Calculated properties

[r²SCAN+U] monoclinic KLiPuCl₅ (C2/c, monoclinic): calculated least direct gap = 2.00 eV, calculated band gap with spin-orbit coupling = 1.85 eV
[r²SCAN+U] rhombohedral Sr₂FeRhO₆ (R3̄, rhombohedral): interband ε2 (0.5 eV) = 3.0, interband ε2 (0.75 eV) = 0.74, interband ε2 (1 eV) = 1.1, interband ε2 (1.25 eV) = 2.6, interband ε2 (1.5 eV) = 5.5, interband ε2 (2 eV) = 3.9
[DFT (r2SCAN)] CuHgH2F6 (P21/c): electron effective mass = 10.00 electron masses
[DFT (r2SCAN)] tetragonal NpOSe (P4/nmm, tetragonal): spin polarisation of current = 97 %
[DFT (r2SCAN)] hexagonal SrZr₃N₄ (P6₃/mmc, hexagonal): formation energy = -1.76 eV per atom
[DFT (r2SCAN)] triclinic MgAg₇Zn₄ (P1̄, triclinic): states at the Fermi level per eV per atom of its element (Ag 4d) = 0.031, states at the Fermi level per eV per atom of its element (Zn 3d) = 0.004
[hybrid DFT (HSE06)] orthorhombic La₂MnN₄ (Pnma, orthorhombic): sizes of the largest moments within atomic spheres (Mn) = 0.87 μB
[DFT (r2SCAN)] BaAlF5 (P21/c): formation energy = -4.07 eV per atom
[r²SCAN+rVV10] hexagonal CsErS₂ (P6₃/mmc, hexagonal): volume = 27.9 Å³ per atom
[DFT (r2SCAN)] orthorhombic Pr₃Cu₄Sn₄ (Immm, orthorhombic): plasma frequency = 2.95 eV, rms Fermi velocity = 6.06 ×10⁵ m/s, resistivity times mean free path = 35.8 ×10⁻¹⁶ Ω m², lowest plasma frequency = 2.42 eV, highest plasma frequency = 3.62 eV, resistivity times mean free path along best axis = 24.7 ×10⁻¹⁶ Ω m²
[hybrid DFT (HSE06)] CrMnAs2 (Pnnm): calculated band gap = 0.00 eV
[DFT (r2SCAN)] Zn4GaAl (Pmmm): electrons per atom (filled shells, Al 3p) = 3.1, band centre from the Fermi level (filled shells, Al 3p) = -4.35 eV
[r²SCAN+U] MgMn3CrO8 (Cm): field gradient Vzz (Mg) = -0.30 ×10²¹ V/m², field gradient's asymmetry (Mg) = 0.04, quadrupole coupling size (Mg) = 1.45 MHz, highest NQR line (Mg) = 0.435 MHz, field gradient Vzz (Cr) = -2.26 ×10²¹ V/m², field gradient's asymmetry (Cr) = 0.63
[DFT (r2SCAN)] monoclinic PdAu₃Zn₂ (C2/m, monoclinic): calculated band gap with spin-orbit coupling = 0.00 eV
[r²SCAN+U] orthorhombic Sr₆Ca₂MnFe₇O₂₄ (Cmm2, orthorhombic): electrons per atom (filled shells, Mn 3d) = 4.8, band centre from the Fermi level (filled shells, Mn 3d) = -3.98 eV, electrons per atom (filled shells, Fe 3d) = 5.6, band centre from the Fermi level (filled shells, Fe 3d) = -6.03 eV, electrons per atom (filled shells, O 2p) = 5.1, band centre from the Fermi level (filled shells, O 2p) = -2.62 eV
[DFT (r2SCAN)] MgNiAl4 (Pmma): bulk modulus = 93 GPa